Calculations on C$_{2}$H$_{7}$N (No. 14) with r2SCAN+rVV10 yield a D$_{calc}$ of 1.02 g/cm³, a signed distance to the hull of all other phases (positive above) of 62 meV atom⁻¹ and a cohesive energy of the solid of 3.87 eV atom⁻¹.
Calculations on NaBiTi2O6 (R3) with PBE yield a D$_{calc}$ of 5.79 g/cm³, a signed distance to the hull of all other phases (positive above) of 18 meV atom⁻¹ and a cohesive energy of the solid of 5.70 eV atom⁻¹. In the lab, Na0.5Bi0.5TiO3 (alloy, rhombohedral perovskite, R3c) shows a density of 6.01 g/cm³ (ceramic, X-ray density, powder XRD Rietveld).
Calculations on FeThI$_{5}$Cl (No. 1) with r2SCAN+U yield a D$_{calc}$ of 4.55 g/cm³ and a signed distance to the hull of all other phases (positive above) of 70 meV atom⁻¹.
With HSE06, we obtain for alpha-MnTe (P63/mmc) a D$_{calc}$ of 6.05 g/cm³. Measurements on MnTe (P63/mmc) find a density of 6 g/cm³ (hexagonal, 298 K).
Calculations on PtGaAl (No. 62) with r2SCAN yield a D$_{calc}$ of 10.29 g/cm³, a signed distance to the hull of all other phases (positive above) of 118 meV atom⁻¹, a cohesive energy of the solid of 4.73 eV atom⁻¹ and a DOS at E$_{F}$ of 0.31 per eV per atom.
With r2SCAN, we obtain for Sr3Al2Si4 (P-62m) a D$_{calc}$ of 3.30 g/cm³, a signed distance to the hull of all other phases (positive above) of 17 meV atom⁻¹, a cohesive energy of the solid of 3.91 eV atom⁻¹ and a DOS at E$_{F}$ of 0.41 per eV per atom.
Calculations on KSi$_{2}$ (No. 194) with r2SCAN yield a D$_{calc}$ of 2.08 g/cm³, a signed distance to the hull of all other phases (positive above) of 84 meV atom⁻¹, a cohesive energy of the solid of 3.41 eV atom⁻¹ and a DOS at E$_{F}$ of 0.32 per eV per atom.
Calculations on Hf$_{2}$SCl$_{2}$ (No. 166) with r2SCAN+rVV10 yield a D$_{calc}$ of 7.88 g/cm³, a signed distance to the hull of all other phases (positive above) of 135 meV atom⁻¹ and a cohesive energy of the solid of 5.51 eV atom⁻¹.